First-principles data

crystal  symmetry  case  theory  work function [eV]
Mg3PdAu2Ga3 (11-20) surface  P-62m, No. 189  terminated by 2 Ga over PdAu2  r2SCAN  4.3
rutile palladium dioxide (001) surface  -  terminated by PdO2 over PdO2  r2SCAN  5.8
Ba5Al5Sn (10-11) surface  P-6m2, No. 187  terminated by BaAl over Ba  r2SCAN  2.5
Cu7Al  Fm-3m  (111) surface, ending in 4 Cu over Cu3Al  r2SCAN  4.9
LaVOSe2  C2/m  (100) surface, ending in Se over Se and 2 V  r2SCAN  5.3
Ba3Cd2As4  C2/m  (010) surface, ending in Ba3Cd2As4 over Ba3Cd2As4  r2SCAN+rVV10  3.3
Er-124 (Ba2ErCu4O8)  -  (001) face, terminated by Cu4O6 over Ba2ErO2  r2SCAN  6.1
Zr2Fe (101) surface  I4/mcm, No. 140  terminated by Zr over Fe  r2SCAN  3.6
ZrRhGa (11-21) surface  P-62m, No. 189  terminated by Rh over Ga  r2SCAN  4.4
CaW2O6  Pmn21  (100) surface, ending in 2 O over 2 W  r2SCAN  2.6
Fe3Si4 (010) surface  C2/m, No. 12  terminated by Fe3Si4 over Fe3Si4  r2SCAN  4.6
TaSe4 (100) surface  P4/mcc, No. 124  terminated by Se over Se and Ta  r2SCAN  5.4
CeRh2P2  P4/nmm  (001) surface, ending in half a plane of P over 2 Rh  r2SCAN  4.7
Sr11In3Al4 (100) surface  Fm-3m, No. 225  terminated by 4 Sr over 4 Sr and 4 Al  r2SCAN  2.4
PrAsSe (101) surface  P4/nmm, No. 129  terminated by Se over As  r2SCAN  5.3
CaLaPdAu  Amm2  (100) surface, ending in LaAu over CaPd  r2SCAN  3.0
EuCu2Sn2 (100) surface  C2/m, No. 12  terminated by half a layer of Eu over Sn  r2SCAN  2.8
YPd2Ge (010) surface  Pnma, No. 62  terminated by half a layer of Pd over YGe  r2SCAN  3.8
Y3Ir2 (110) surface  I4/mcm, No. 140  terminated by 2 Ir (out of YIr2) over 4 Y, 4 Y and Y8Ir10  r2SCAN  3.1
Ba2LuO4  I4/mmm  (101) surface, ending in half a plane of O over Ba  r2SCAN  3.6
Ti4NiPd (100) surface  P4/mmm, No. 123  terminated by Ti2Ni over Ti2Pd  r2SCAN  3.5
GdCoSi3 (101) surface  I4mm, No. 107  terminated by half a layer of Gd over Si  r2SCAN  3.0
Co2RhPt (111) surface  P4/mmm, No. 123  terminated by Co2RhPt over Co2RhPt  r2SCAN  5.0
SrCa2LaAu4 (0001) surface  R-3m, No. 166  terminated by half a layer of Au over Ca  r2SCAN  2.9
La2Ni2In  P4/mbm  (110) surface, ending in half a plane of La over Ni  r2SCAN  3.2
Sc3Pt2Ga4 (010) surface  C2/m, No. 12  terminated by Sc3Pt2Ga4 over Sc3Pt2Ga4  r2SCAN  4.4
Pd3Tl2S2  R-3m  (0001) surface, ending in S over Pd3Tl  r2SCAN  5.5
Sc2Rh5P2 (101) surface  P4/mmm, No. 123  terminated by P over 2 Rh  r2SCAN  4.5
Cr4As3 (001) surface  Cm, No. 8  terminated by Cr over CrAs  r2SCAN  3.8
La4Pt2Bi (010) surface  Cmcm, No. 63  terminated by 2 La over La  r2SCAN  2.4
C14 HfAl2  P63/mmc  (0001) surface, ending in Hf over Al  r2SCAN  3.6
Hf3Zr2Fe2 (001) surface  C2/m, No. 12  terminated by Hf over Fe  r2SCAN  3.2